Computed values

| Compound | Space group | Case | Theory | Remark | Work function [eV] |
|---|---|---|---|---|---|
| Ni3AsS | - | (010)-oriented slab, about 13 Å thick (on the ordered crystal's own axes), with O for the outermost S | GGA-PBEsol | - | 4.9 |
| TaS2 | - | Bi_S in a sheet, 1 in 24 | DFT-LDA | doubtful | 5.2 |
| Sc4FeBi | No. 15 | (0 0 1) surface plane, 10.3 Å film | GGA-PBEsol | - | 3.3 |
| GeSbTe3 | - | Pb_Sb in a sheet, 1 in 8 | r2SCAN+SOC | - | 5.0 |
| MgNi2Ga | P4/mmm | (110) surface, 4.1 Å film | r2SCAN meta-GGA | - | 4.3 |
| HfZr2C3 | P-3m1 | (10-10) surface, 8.5 Å film | WC | - | 3.4 |
| HfNb2Te6 | No. 12 | nanosheet, 2 layers | r2SCAN+rVV10 | - | 5.0 |
| CrRh3 | No. 187 | (11-20) surface plane, 4.0 Å film | GGA-PBEsol | - | 4.6 |
| ZrTiN2 | No. 141 | (0 0 1) surface plane, 6.6 Å film | r2SCAN meta-GGA | - | 2.4 |
| HfCoSi | No. 62 | (0 1 0) surface plane, 5.7 Å film | DFT-LDA | - | 4.6 |
| Pt3Cu7 | No. 12 | (0 1 0) surface plane, 3.7 Å film | GGA-PBEsol | - | 5.0 |
| Zr3Ag5 | P4/mmm | (110) surface, 7.1 Å film | GGA-PBEsol | - | 4.2 |
| Sc6Ru5Co | No. 71 | (0 0 1) surface plane, 6.7 Å film | vdW-DF-cx | - | 4.0 |
| Fe | - | (0001)-oriented slab, about 8 Å thick, with Ag for the outermost Fe | AM05 | - | 4.8 |
| SnMoSe4 | - | Te_Se (next to 2 Mo and 1 Sn) in a sheet, 1 in 24 | DFT-LDA | doubtful | 5.7 |
| Mg4Pt2Ga3 | - | (100) film, about 14 Å thick (on the ordered crystal's own axes), with In for the outermost Mg | SCAN+rVV10 | - | 4.4 |
| YTiIr2Al | I-4m2 | (100) surface, 6.0 Å film | SOGGA | - | 3.9 |
| CrMnIrSi | No. 216 | (1 1 0) surface plane, 4.1 Å film | r2SCAN meta-GGA | - | 4.3 |
| Ti3TaMn2 | - | (101)-oriented slab, about 11 Å thick (on the ordered crystal's own axes), with Cu for the outermost Mn | HSE06 hybrid DFT | - | 3.9 |
| BaSrAl2 | No. 63 | (1 0 0) surface plane, 9.0 Å film | mBEEF | - | 3.1 |
| TaIr5 | Cmmm | (010) surface, 11.6 Å film | GGA-PBEsol | - | 5.1 |
| Pb4CdS5 | Immm | (100) surface, 6.1 Å film | rev-vdW-DF2 | - | 4.5 |
| IrAg2CuAl4 | P3m1 | (11-20) surface, 4.2 Å film | DFT-LDA | - | 4.5 |
| Sc2HfIn3 | No. 123 | (1 1 0) surface plane, 8.9 Å film | r2SCAN meta-GGA | - | 3.8 |